Computed values

With GGA-PBEsol, we obtain for Co4Rh5Zn [P4/mmm] a volume of 12 Å³ per atom.